## LuPd2Ge2 (space group I4/mmm), element: Ge
PBEsol, harmonic results
single-axis r.m.s. vibration amplitude of germanium at 298 K calculated with the PBEsol functional: 0.100 Å